{"formula": "rutile-phase TiO2", "case": "(110) film clamped to the lattice of RuO2, space group Cmm2, the ideal rutile cell's axes a ≤ b", "xc": "GGA-PBEsol", "remark": "not checked against measurements; undoped rutile TiO2 comes out much too soft", "mean Ti polar displacement along the a axis [Å]": 0.000, "b component of the average Ti polar displacement [Å]": 0.000, "mean polar displacement Δ_Ti along c [Å]": 0.172}